DFT results

low-density non-crystalline InGaZnO4 (mass density 5.24 g/cm³), In atom (bonded to 6 O at 2.09 to 2.38 Å), quenched, defect-free, sample ID 8
functional: r²SCAN
remark: such values missed their lab check, which had only other elements; a learned potential made the glass
¹¹⁵In quadrupolar coupling constant C_Q: 203 MHz
asymmetry ηQ of the quadrupole coupling tensor: 0.86

monoclinic HfO2 [P21/c], Zr on Hf's site next to a vacancy of O, on the O site with 4 Hf neighbours at a mean 2.20 Å, net spin 1 μB at charge -1 and 0 μB at charge -2
functional: DD-r²SCAN
remark: the spin is unsure; such values missed their lab check
vertical photoionization energy for electron emission from charge state -2: 1.16 eV